Computed values

- ordered Sn0.5Si0.5O2 (space group Cmmm, No. 65), strained +2.25% in shear between [100] and [010]: rigid-ion Morse (force field) ΔE vs. the undeformed cell 1.688 meV atom⁻¹, tangential stress 2.359 GPa
- hexagonal WSi2 (space group P6222, No. 180), biaxially strained by +0.75% in the (10-10) plane: PET-OMAD-S (machine-learned potential) ΔE vs. the undeformed cell 2.215 meV atom⁻¹, mean in-plane normal stress in the tension-positive convention 3.453 GPa
- Mg3B2O6 (space group Pnnm, No. 58), biaxially strained by -1.5% in the (010) plane: DFT-PBEsol ΔE vs. the undeformed cell 4.636 meV atom⁻¹, mean in-plane normal stress in the tension-positive convention -5.060 GPa
- GeS (space group R3m), -4.5% biaxial strain in the (0001) plane: MACE-MPA-0 (machine-learned potential) (remark: doubtful: it relaxed to a cell whose proportions differ from the given one's by over 8%) ΔE vs. the undeformed cell 13.90 meV atom⁻¹, mean in-plane normal stress in the tension-positive convention -1.789 GPa
- ordered Sn0.125Si0.875 (space group P-43m, No. 215), uniaxially strained by +0.5% along [110]: PET-OMat-S (machine-learned potential) ΔE vs. the undeformed cell 0.146 meV atom⁻¹, uniaxial stress (+ tensile, − compressive) 0.544 GPa
- MnCoPtNi (space group Pmmm, No. 47), under biaxial strain of +3% in the (001) plane, other dimensions fixed: SevenNet-0 (machine-learned potential) ΔE vs. the undeformed cell 11.79 meV atom⁻¹, mean in-plane normal stress in the tension-positive convention 4.812 GPa
- NbWMo2S8 (space group Pmm2, No. 25), under uniaxial strain of -3% in the [100] direction, other dimensions fixed: PBE+D3(BJ) ΔE vs. the undeformed cell 12.41 meV atom⁻¹, uniaxial stress (+ tensile, − compressive) -7.533 GPa
- Al4PAsSb2 (space group Cm, No. 8), biaxially strained by +2% in the (100) plane: MACE-MPA-0+D3(BJ) (machine-learned potential) ΔE vs. the undeformed cell 7.948 meV atom⁻¹, mean in-plane normal stress in the tension-positive convention 2.514 GPa
- W4Se5Te3 (space group P3m1), +1.5% biaxial strain in the (0001) plane: PBE+D3(BJ) ΔE vs. the undeformed cell 5.731 meV atom⁻¹, mean in-plane normal stress in the tension-positive convention 2.802 GPa
- willemite-II Si3N4, uniaxially strained by +3% along [001]: non-SCC DFTB (tight binding) ΔE vs. the undeformed cell 7.662 meV atom⁻¹, uniaxial stress (+ tensile, − compressive) 8.813 GPa
- ordered WS1.5Se0.5, isolated sheet, uniaxially strained by +1.5% along a shortest lattice vector: Stillinger-Weber (force field) ΔE vs. the undeformed cell 2.383 meV atom⁻¹, in-plane uniaxial stress (+ tensile, − compressive) 1.757 N/m
- ordered Zr0.25Ti0.75Si (space group Pm, No. 6), under biaxial strain of +2.4% in the (100) plane, other dimensions fixed: PET-MAD-S 1.6 (machine-learned potential) ΔE vs. the undeformed cell 17.72 meV atom⁻¹, mean in-plane normal stress in the tension-positive convention 7.205 GPa
- MnFeNi6 (space group P4/mmm, No. 123), uniaxially strained by +1% along [001]: MEAM (force field) ΔE vs. the undeformed cell 0.492 meV atom⁻¹, uniaxial stress (+ tensile, − compressive) 1.379 GPa
- KLaZrTiO6 (space group I-4, No. 82), biaxially strained by +3% in the (001) plane: DFT-PBEsol ΔE vs. the undeformed cell 20.17 meV atom⁻¹, mean in-plane normal stress in the tension-positive convention 8.420 GPa
- ordered W0.75Mo0.25O3 (space group Pmm2, No. 25), biaxially strained by -3% in the (001) plane: DFT-PBEsol (remark: doubtful) ΔE vs. the undeformed cell 34.37 meV atom⁻¹
- In3GaN4 (space group Pm), +2% biaxial strain in the (001) plane, other dimensions held: DFT-PBE ΔE vs. the undeformed cell 10.67 meV atom⁻¹, mean in-plane normal stress in the tension-positive convention 5.467 GPa